Formula; Space group; System; Method; Remark; Result
BaPdAl intermetallic; #129; -; r2SCAN+rVV10; -; ΔEf -0.6 eV/atom
CuPS3; #136; neutral S-site vacancy, site 4f at 0.21 0.21 0, S-rich; r2SCAN; -; "formation energy without structural relaxation 1.64 eV; total moment difference (final − initial) 0.0 μ_B"
orthorhombic LaO4Ta; -; Cl on the O site, site 4a at 0 0.09 0.58, in the growth that favours it most; r2SCAN with HSE06 band edges; "further charges may be stable; The perfect crystal gains by a distortion that a defect or a carrier set off in another calculation, so it is probably unstable at 0 K, and these numbers are for the undistorted form"; "formation energy at the VBM for charge state +1 -2.08 eV; formation energy at the VBM for charge state 0 2.51 eV"
β-N4Si3; #176; H interstitial adjacent to a H interstitial; r2SCAN; -; "metastable (2+/1+) level relative to the valence band maximum 2.57 eV; metastable (1-/2-) level relative to the valence band maximum 3.74 eV"
barium thulium copper oxide Ba2TmCu3O6; #123; (102) facet, terminated by a half-occupied layer of Tm, with O beneath; r2SCAN; 4f levels left out; directionally averaged tensile surface stress 0.2 N/m
Sr3Ga2O6; I4/mmm; interstitial Ga; DD-RSH-CAM; -; "(3+/1+) level relative to the valence band maximum 3.87 eV; (3+/1+) level's depth below the conduction band minimum 0.46 eV"
Pt2Al2.25In0.75; #164; random alloy; r2SCAN; -; "energy of mixing 42.5 meV/atom; regular solution parameter Ω 0.378 eV per shared site; crystallographic density Dx 10.46 g/cc; excess volume over the linear Vegard interpolation between end members 0.7 %"
CrRu6Al5 intermetallic; #65; (001) facet, terminated by 3 Ru, with CrAl2 beneath; r2SCAN; -; work function Φ 4.0 eV
alpha-Al2O3; R-3c; F on O's site next to interstitial H; HSE06; a lower state of F_O–H_i(+3) may be missing; net spin moment at charge +3 1 μ_B
indium gallium zinc oxide InGaZnO4; #10; Mg on the Zn site adjacent to N on the O site, an ordered alloy; r2SCAN; "Mg_Zn–N_O(+4) has rearranged away from the named sites; Mg_Zn–N_O(+4) may not be converged"; (4+/0) level relative to the valence band maximum -0.14 eV
pyrite-type MnSe2; -; -; r2SCAN; -; calculated VBM–CBM gap 0.8 eV
NaPO3; P-1; interstitial Cu; r2SCAN with HSE06 band edges; -; "zero-phonon line energy E_ZPL for capture of an electron by the defect with charge +2 5.59 eV; dFC (electron capture, initial charge state +2) 1.79 eV; mean energy of the phonons coupled to electron capture by a center of charge +2 63 meV; classical barrier for electron capture by multiphonon emission at a center of charge +2 2.02 eV; PL peak position for radiative electron capture by the +2 charge state 3.81 eV; photoluminescence linewidth at room temperature for recombination of a conduction-band electron with the defect in charge state +2 0.86 eV"